First-principles data

PBEsol run on MnCoN (space group Pnma) finished: cell volume per atom = 8.7 Å³/atom
PBE run on As2HKO6 (space group P21/c), biaxial ε∥ = +3.6%, (100) plane finished: longest center-to-vertex distance in the O coordination polyhedron = 1.953 Å, out-of-plane strain normal to (100) = -2.488 %
PBE run on B5Co11Nb6 (space group C2/m) finished: length of lattice vector a = 11.25 Å, cell length b = 7.897 Å, unit-cell parameter c = 6.677 Å, lattice parameter β (conventional cell) = 120.8 °
PBE run on TiZrSi2O8 (space group I-4) finished: cell volume per atom = 9.6 Å³/atom